According to DFT-r2SCAN, P6_3mc GaN with a substitutional Sb_N concentration of 6.1×10²⁰ cm⁻³ (1.39% of N sites) (periodic charge-neutral doping, pristine r2SCAN lattice constants, SOC not included) (remark: not checked against measurements) has a computed mean energy of the Sb p in-gap level relative to the valence band maximum of 0.71 eV, a computed bottom of the Sb p in-gap level, above E_VBM of 0.61 eV, a computed upper edge of the Sb-p gap band vs. VBM of 0.82 eV, a Sb p gap-state occupancy of 100 % and a share on Sb of the Sb p level in the gap of 36 %.